DFT results

Calculations on Ir₄GeSi (P-6m2, No. 187) with PBEsol (remark: doubtful: it includes the strain energy of another functional's geometry) yield a formation energy from the elements of -0.16 eV per atom.
With r2SCAN, we obtain for RuHfSe₄ (P4/mmm, No. 123) (remark: doubtful: it includes the strain energy of another functional's geometry) a formation energy from the elements of -0.53 eV per atom.
With PBEsol, we obtain for Ni₂FeMoP₂ (Amm2, No. 38) a formation energy from the elements of -0.60 eV per atom.
With MACE-MPA-0 (machine-learned potential), we obtain for NiRh₂Ru (P3m1, No. 156) a formation energy from the elements of 0.07 eV per atom.